DFT results

HSE06 hybrid DFT gives zinc iron chromium oxide (Zn2FeCr3O8) in #166 a computed energy gap of 3.4 eV.
HSE06 hybrid DFT gives C8H9NO6 in #7 a computed smallest direct gap of 4.06 eV and a computed SOC-corrected band gap of 4.06 eV.
r2SCAN+rVV10 predicts that Tl2Pb3USe6 in C2/m has a number of electrons in occupied 6d states per U atom of 2.3, a number of electrons in occupied 5f states per U atom of 2.9, an occupied U 5f band center relative to the valence band maximum of -0.52 eV, a number of electrons in occupied 4p states per Se atom of 4.5 and an occupied Se 4p band center relative to the valence band maximum of -2.29 eV.
r2SCAN meta-GGA gives strontium lanthanum palladium phosphide (SrLaPd2P2) in #194 a real part of the relative permittivity at 633 nm of 7.1 and an imaginary part of the dielectric function at 633 nm of 15.
r2SCAN meta-GGA gives intermetallic Sc8RhZn2 in #12 an average Bader volume of Sc of 14.9 Å^3, an average Bader volume of Rh of 41.1 Å^3 and an average Bader volume of Zn of 35.1 Å^3.
r2SCAN meta-GGA predicts that intermetallic CoGa4Al in #140 has a number of electrons in occupied 3p states per Al atom of 2.0 and a centre of gravity of the occupied Al 3p states with respect to the Fermi energy of -4.52 eV.
HSE06 hybrid DFT gives yttrium magnesium sulfide (Y4MgS5) in #87 a computed energy gap of 0.0 eV.
r2SCAN meta-GGA gives magnesium cobalt boride (Mg3Co7B2) in #166 a Co 3d contribution to N(EF) in states per eV per Co atom of 0.48 and a B 2p contribution to N(EF) in states per eV per B atom of 0.069.
r2SCAN+rVV10 predicts that HfP2O6F2 in #164 has a volume of 13 A^3/atom.
r2SCAN+U+rVV10 predicts that CrP5O15 in P21/m has an average Bader volume of Cr of 6.8 Å^3, an average Bader volume of P of 2.9 Å^3 and an average Bader volume of O of 16.5 Å^3.
r2SCAN meta-GGA predicts that intermetallic Y3Mg in #123 has an interband ε2 at 3 eV of 9.5 and an interband ε2 at 5 eV of 3.7.
r2SCAN+U+rVV10 gives silver manganese chloride (Ag2MnCl4) in #121 a ΔHf of -1.0 eV/atom.
r2SCAN+rVV10 predicts that strontium zinc hafnium selenide (Sr2ZnHfSe5) in #36 has a second-order elastic constant C11 of 113 GPa, a second-order elastic constant C12 of 26.5 GPa, a second-order elastic constant C13 of 30.9 GPa, a second-order elastic constant C22 of 73.2 GPa, a second-order elastic constant C23 of 35.5 GPa and a second-order elastic constant C33 of 67.9 GPa.
r2SCAN shifted to the HSE06 gap gives magnesium silicon phosphide in #33 a computed absorption onset relative to the band gap of 0.37 eV, an optical absorption edge at 10 μm⁻¹ (direct transitions only) of 3.28 eV, a linear absorption coefficient (direct transitions, 589 nm) of 0.00 per μm and a η_max of an ideal 0.5 μm thick solar cell (direct transitions only) of 5.1 %.
r2SCAN meta-GGA gives holmium rhenium silicide (Ho2Re3Si5) in #128 a second-order elastic constant C11 of 337 GPa, a second-order elastic constant C12 of 128 GPa, a second-order elastic constant C13 of 110 GPa, a second-order elastic constant C33 of 258 GPa, a second-order elastic constant C44 of 87.2 GPa and a second-order elastic constant C66 of 119 GPa.
r2SCAN meta-GGA predicts that Hf3Rh2CuGaAl2 in Amm2 has an absorption cross section per particle volume (C_abs/V) for a small sphere immersed in water, 400 to 700 nm of 13 μm²/μm³ and an absorption cross section per particle volume (C_abs/V) for a small sphere immersed in water, 700 to 1350 nm of 3.4 μm²/μm³.
r2SCAN meta-GGA gives sodium yttrium scandium oxide (Na4Y3ScO8) in #166 an electron effective mass in the ab plane of 0.90 m_0 and an electron effective mass along the c axis of 1.8 m_0.
r2SCAN meta-GGA gives Th3Al2 in P4/mbm an interband ε2 at 3 eV of 9.9 and an interband ε2 at 5 eV of 6.2.
r2SCAN meta-GGA gives Ca5Te3O14 in #64 an electron effective mass m* of 0.54 m_0.
r2SCAN+rVV10 predicts that La4RhTe2Se in #10 has an elastic shear modulus of 27.8 GPa, an elastic modulus (E) of 72.4 GPa, a Poisson's ratio ν of 0.30, a density of 6.69 g cm⁻³, a bulk modulus B of 60.4 GPa and an elastic anisotropy (universal index) of 0.71.
r2SCAN+rVV10 shifted to the HSE06 gap gives chromium(III) selenide in #166 a refractive index at 589 nm (E ⊥ c) of 5.22 and a refractive index along the c axis at 589 nm of 3.72.
r2SCAN+rVV10 gives YBiO2Br2 in #99 an electron effective mass m* of 0.31 m_0.
HSE06 hybrid DFT gives silver rhodium selenide (AgRh2Se4) in #227 a computed energy gap of 0.0 eV.
r2SCAN+U predicts that nickel platinum oxide (NiPt12O16) in #2 has an average Bader charge of Ni of 1.31 e, an average Bader charge of Pt of 1.11 e and an average Bader charge of O of -0.91 e.
r2SCAN+rVV10 gives cesium scandium arsenide (Cs3Sc2As3) in #11 an occupied As 4p band center relative to the valence band maximum of -1.32 eV.
r2SCAN meta-GGA gives intermetallic Y3Cu9Zn2 in #71 a bulk resistivity times mean free path along the axis where the product is largest of 17.7 ×10⁻¹⁶ Ω m².
r2SCAN meta-GGA gives intermetallic Hf2Pt in #139 an elastic shear modulus of 66.1 GPa, an elastic modulus (E) of 174 GPa, a Poisson's ratio ν of 0.32, a density of 15.9 g cm⁻³, a bulk modulus B of 158 GPa and an elastic anisotropy (universal index) of 0.71.
HSE06 hybrid DFT predicts that gold hafnium nitride (AuHfN) in #139 has a computed energy gap of 0.0 eV.
r2SCAN+rVV10 predicts that the 121Sb Mössbauer resonance in yttrium scandium antimonide (YSc5Sb6) in #12 has an average isomer shift relative to InSb of 1.32 mm/s.
r2SCAN+U predicts that CuMn2CrO6 in P1 has a second-order elastic constant C11 of 334 GPa, a second-order elastic constant C12 of 155 GPa, a second-order elastic constant C13 of 136 GPa, a second-order elastic constant C22 of 308 GPa, a second-order elastic constant C23 of 129 GPa and a second-order elastic constant C33 of 302 GPa.
r2SCAN+rVV10 gives cadmium beryllium telluride (Cd3BeTe4) in #121 an average Bader charge of Cd of 0.60 e, an average Bader charge of Be of 1.55 e and an average Bader charge of Te of -0.84 e.
r2SCAN meta-GGA predicts that intermetallic Ca3NiPd in #11 has a bulk resistivity times mean free path along the axis where the product is largest of 35.8 ×10⁻¹⁶ Ω m².